LDA (VWN) predicts that Ba2SrCaSe4 (Cmmm) (remark: doubtful: it includes the strain energy of another functional's geometry) has a ΔE_mix vs. Cmmm Ba3CaSe4 and Cmmm Sr3CaSe4 of 35.36 meV atom⁻¹.